DFT results

Formula; Space group; Case; Theory; Remark; Net p spin on the atom (in its PAW sphere) [electrons]
monoclinic HfO2; P21/c; N on O's site next to Ta on Hf's site, charge -1, spin 1/2, on the O site with 4 Hf at a mean 2.20 Å, about C1 symmetry, nucleus: N with 3 Hf at 2.11 to 2.16 Å and 1 Ta at 2.12 Å, part of the defect, 2.12 Å from the atom with the most spin; HSE; -; 0.002
monoclinic ZrO₂; -; Sc incorporated on the Zr sublattice neighboring N incorporated on the O sublattice, charge -1, spin 1/2, on the O site with 4 Zr at a mean 2.21 Å, about C1 symmetry, nucleus: O with 4 Zr at 2.14 to 2.32 Å, 2.63 Å from the atom with the most spin; HSE; this charge is never the stable one; 0.020